Calculated properties

SrPS4 (space group P-1), temperature: 300 K
functional: r²SCAN+rVV10
median velocity of phonons carrying heat along the best-conducting direction: 2.0 km/s
median phonon lifetime (heat-carrying modes, κ_max direction): 3.8 ps

Ho2OsGe2 (space group C2/m)
functional: r²SCAN
electron-phonon interaction constant λel-ph: 0.52
percentage of the electron-phonon coupling constant λ from the three lowest branches: 24 %
superconducting critical temperature Tc in the absence of 4f moments: 1.0 K
SC transition temperature including gap anisotropy in the absence of 4f moments: 1.2 K
superconducting transition temperature from the McMillan equation without 4f moments: 1.2 K
Allen–Dynes Tc neglecting 4f magnetic moments: 1.2 K